| Formula | Space group | Functional | ΔH_f [eV atom⁻¹] | experiment |
|---|---|---|---|---|
| Co₃Rh₂Pd₄ | I4/mmm, tetragonal | r²SCAN | -0.01 | - |
| LiYS2 | R-3m | r²SCAN+rVV10 | -2.14 | - |
| low-temperature covellite (copper(II) sulphide) | - | r²SCAN | -0.28 | CuS (P63/mmc): formation enthalpy -53.1 kJ/mol, or -0.275 eV/atom (298 K) |
| NiGaGe | R3̄m, rhombohedral | r²SCAN | -0.26 | - |
| Sc₅AsS₆ | P1, triclinic | r²SCANh | -2.11 | - |
| YCu₈ | R3̄m, rhombohedral | r²SCAN | -0.10 | - |
| La₂PbBi | R3̄m, rhombohedral | r²SCAN+rVV10 | -0.95 | - |
| molybdenum hemicarbide | I4₁/amd, tetragonal | r²SCAN | -0.06 | Mo2C (phase not stated): formation enthalpy -10.9 kcal/mol (298 K) |
| LiWN₂ | P6₃/mmc, hexagonal | r²SCAN | -0.69 | - |
| antimony monophosphide | P2/m, monoclinic | r²SCAN+rVV10 | 0.07 | - |
| ScHf4TaSi4 | P4/mnc | r²SCAN | -0.81 | - |
| Ta₃Pt | P4/nmm, tetragonal | revTPSS | -0.30 | - |
| Cs₂₀IrAs₃S₁₆F₈ | Amm2, orthorhombic | HSEsol | -1.50 | - |
| GeH₂TeO₆ | P1, triclinic | r²SCAN+D4 | -1.22 | - |
| Ta₂CN | P4/mmm, tetragonal | r²SCAN | -0.84 | - |
| NiMnO₂ | R3̄m, rhombohedral | r²SCAN+U | -1.60 | - |